Calculated properties

Within PBE0-D3(BJ)//ωB97X-D3(BJ), the reaction BH3(PH3)(g) + e⁻ → BH3(g) + PH3⁺(g) + 2e⁻ (remark: not checked against measurements) is found to have a 0 K thermochemical threshold energy of 10.87 eV. Within ωB97M-V//ωB97X-D3(BJ), the gas-phase dissociative ionization e⁻ + In(MeCp) → In⁺ + MeCp + 2 e⁻ (remark: not checked against measurements) is found to have a 0 K thermochemical threshold energy of 8.80 eV. Within r2SCAN-D4//ωB97X-D3(BJ), the gas-phase ion-pair formation e⁻ + TiH2Cl → TiHCl⁺ + H⁻ + e⁻ (remark: not checked against measurements) is found to have a 0 K thermochemical threshold energy of 9.59 eV. the gas-phase ion-pair formation e⁻ + SiH2(NEtMe) → SiH2⁻ + NEtMe⁺ (rearranged) + e⁻ was studied in CCSD(T)//ωB97X-D3(BJ) (remark: not checked against measurements), where its 0 K thermochemical threshold energy equals 7.10 eV. the gas-phase dissociative electron attachment e⁻ + GeMe(OMe) → Ge(OMe) + CH3⁻ was studied in ωB97M-V//ωB97X-D3(BJ) (remark: not checked against measurements), where its 0 K thermochemical threshold energy equals 2.75 eV. Within ωB97M-V//ωB97X-D3(BJ), the gas-phase dissociative ionization e⁻ + AlMe(NMe2)2 → Al(NMe2)2 + CH3⁺ + 2 e⁻ (remark: not checked against measurements) is found to have a 0 K thermochemical threshold energy of 13.48 eV. ion-pair production in the gas phase (e + C2H5 → CH3⁺ + CH2⁻ + e) (parent molecule: ethyl radical) was studied in B2GP-PLYP-D3(BJ)//ωB97X-D3(BJ) (remark: not checked against measurements), where its 0 K thermochemical threshold energy equals 13.40 eV. Within ωB97M-V//ωB97X-D3(BJ), the gas-phase dissociative ionization e⁻ + AlMePh → AlMe + Ph⁺ + 2 e⁻ (remark: not checked against measurements) is found to have a 0 K thermochemical threshold energy of 10.28 eV.